FrSeO2F (P21/m, #11), (010)-oriented surface, 16.5 Å thick film by r²SCAN+D3(BJ)-ATM -> electron affinity (EA) 2.9 eV
TiMo7 (R-3m), neutral Mo vacancy (site 3 of 3), 32-atom cell, Ti-rich by BEEF-vdW (remark: doubtful: it includes the strain energy of another functional's geometry) -> ΔE_f 3.6 eV
Cs3H2F (P-3m1, #164), neutral Li interstitial defect, 24 atoms per supercell by DFT (LDA) -> calculated width of the largest electronic gap close to E_F 2.287 eV, calculated gap between the highest occupied and lowest unoccupied levels 0.000 eV
MoNbSSe3 (Pmm2, #25), neutral Se-on-S antisite, 24-atom simulation cell, with respect to the elemental phases by DFT (LDA) (remark: doubtful: it includes the strain energy of another functional's geometry) -> ΔE_f 0.7 eV
Ge8S3Se5 (P1) by PBE0 -> calculated width of the largest electronic gap close to E_F 2.214 eV, calculated gap between the highest occupied and lowest unoccupied levels 2.214 eV
ZnMg2O3 (Cmc21, #36), (100)-oriented surface, 9.8 Å thick film by hybrid DFT (HSE06) -> electron affinity (EA) 2.4 eV
SnHg3Se4 (I-42m) by r²SCAN+D3(BJ)-ATM+SOC (remark: doubtful: the gap is so narrow that the bands may be inverted) -> orientationally averaged effective hole mass (harmonic average) 0.727 m_0
Na2H4AlO4Cl (P4/nmm, #129), neutral missing Cl atom, 48 atoms per supercell by PBEsol+D3(BJ) -> net spin magnetic moment per cell 0.997 μ_B, largest local magnetic moment (spin contribution) 0.026 μ_B
TaCs2SI5 (I4mm, #107) by DFT (r2SCAN) -> calculated width of the largest electronic gap close to E_F 1.223 eV, calculated gap between the highest occupied and lowest unoccupied levels 1.223 eV
ordered Ta0.5Nb0.5W3 (P4/mmm, #123), neutral missing W atom (site 1 of 3), 32-atom simulation cell, with respect to the elemental phases by MACE-MPA-0 (machine-learned potential) -> ΔE_f 4.7 eV
InTlNa2S4 (P2/m, #10), Hg-on-Tl substitution, substitution level 1/4 by DFT-PBEsol -> calculated width of the largest electronic gap close to E_F 0.487 eV, calculated gap between the highest occupied and lowest unoccupied levels 0.000 eV
Y2Se2Te (Immm, #71) by r²SCAN+SOC -> average volume per atom 32 A^3/atom
AlNaFr2Cl6 (Fm-3m, #225), (110)-oriented surface, 14.6 Å thick film by r²SCAN+rVV10 -> E_vac − E_VBM 6.8 eV
AlAg2 (C2/c, #15), (001)-oriented surface, 6.9 Å thick film by r²SCAN+SOC -> work function φ 4.7 eV
CuZr8 (I4/mmm, #139), (001)-oriented surface, 8.4 Å thick film by DFT-PBEsol -> work function φ 3.7 eV
AlZn4Au5 (P4/mmm, #123), Ag-on-Zn substitution (next to 1 Al, 8 Au and 5 Zn), substitution level 1/16 by DFT (r2SCAN) -> substitution energy 0.1 eV